V2CrBC2 (Cmcm) by DFT (PBEsol) → constant-volume pressure rise per kelvin at 300 K from DFT-PBEsol 5.39 MPa/K
tetragonal La4ThP3S2 (I4/mmm) by DFT (PBEsol) → constant-volume pressure rise per kelvin at 300 K from DFT-PBEsol 2.09 MPa/K
hexagonal elpasolite Cs2NaAlF6 by DFT (PBEsol) → constant-volume pressure rise per kelvin at 300 K from DFT-PBEsol 3.53 MPa/K
V3RuP4 (Cmce) by DFT (PBEsol) → constant-volume pressure rise per kelvin at 300 K from DFT-PBEsol 4.69 MPa/K
RbNaSiF6 (F-43m) by DFT (PBEsol) → constant-volume pressure rise per kelvin at 300 K from DFT-PBEsol 3.12 MPa/K
monoclinic KCu6As3 (Cm) by DFT (PBEsol) → constant-volume pressure rise per kelvin at 300 K from DFT-PBEsol 2.41 MPa/K
rhombohedral KBe2(BO3)F2 (R32) by DFT (PBEsol) → constant-volume pressure rise per kelvin at 300 K from DFT-PBEsol 1.84 MPa/K
rhombohedral Mg4Ni6SiP (R-3m) by DFT (PBEsol) → constant-volume pressure rise per kelvin at 300 K from DFT-PBEsol 5.05 MPa/K